According to r²SCAN+rVV10, orthorhombic Be$_{2}$ZnSe$_{3}$(310) surface [Cmc2$_{1}$] has a surface energy per unit area of 0.60 J/m^2.

At the GGA-PBEsol level, cubic GaTaRh$_{2}$(110) surface [Fm$\bar{3}$m] shows an E$_{vac}$ − E$_{F}$ of 4.68 eV.

According to r²SCAN with the coupling to phonons, monoclinic Zr$_{3}$ON [C2/m] (spin-orbit: if heavy) has a r2SCAN electronic specific heat coefficient γ, including any spin-orbit correction of 8.81 mJ/(mol K²).

According to r²SCAN+rVV10, tetragonal ZnCu$_{2}$GeTe$_{4}$(121) surface [I$\bar{4}$] has a surface energy per unit area of 0.55 J/m^2.